fcc Li(0 0 1) slab, 8.6 Å thick layer by GGA-PBE → γ_surf 0.48 J/m^2
alpha-NaAlO2(11-20) slab, 5.7 Å thick layer by r²SCAN → γ_surf 1.42 J/m^2
GaSb(1 0 0) slab in I-4m2, 10.9 Å thick layer by LDA (VWN) (remark: doubtful: it includes the strain energy of another functional's geometry) → γ_surf 0.55 J/m^2
ordered Mg0.5Zn0.5O(0 1 0) slab in C2/m, 7.5 Å thick layer by PET-OMAD-S (machine-learned potential) → γ_surf 1.92 J/m^2
TiWAl4(0 1 0) slab in Amm2, 5.7 Å thick layer by SevenNet-l3i5 (machine-learned potential) → γ_surf 1.96 J/m^2
Nb3S4 in P63/m, (0001) surface, 5.0 Å film by r²SCAN → γ_surf 1.10 J/m^2
Rb2PdC2 in P-3m1, (11-20) surface, 5.3 Å film by PET-OMAD-S (machine-learned potential) → γ_surf 0.16 J/m^2
BiSb3Se3Te3(0 1 0) slab in Cm, 4.2 Å thick layer by PET-OMat-S (machine-learned potential) → γ_surf 0.14 J/m^2
GaN(10-10) slab, 11.0 Å thick layer by GGA-PBE (remark: doubtful: it includes the strain energy of another functional's geometry) → γ_surf 1.93 J/m^2
ordered Mg0.8Cd0.2S(1 0 0) slab in I-4m2, 4.0 Å thick layer by r2SCAN+rVV10 (remark: doubtful: it includes the strain energy of another functional's geometry) → γ_surf 0.63 J/m^2
CdPb(11-20) slab in R-3m, 10.1 Å thick layer by MACE-MPA-0 (machine-learned potential) → γ_surf 0.30 J/m^2
TiGeO4(0 1 0) slab in Cmmm, 6.5 Å thick layer by LAK (remark: doubtful: it includes the strain energy of another functional's geometry) → γ_surf 0.93 J/m^2
W2CO in P3m1, (11-20) surface, 5.9 Å film by GGA-PBEsol → γ_surf 1.29 J/m^2
InBP2(11-20) slab in R3m, 7.4 Å thick layer by rev-vdW-DF2 (remark: doubtful: it includes the strain energy of another functional's geometry) → γ_surf 0.27 J/m^2
WC-type NbN(11-20) slab, 5.9 Å thick layer by GGA-PBE (remark: doubtful: it includes the strain energy of another functional's geometry) → γ_surf 3.00 J/m^2
ordered Zr0.5Ti0.5Si(0 1 0) slab in P2_1/m, 7.3 Å thick layer by revPBE (remark: doubtful: it includes the strain energy of another functional's geometry) → γ_surf 1.69 J/m^2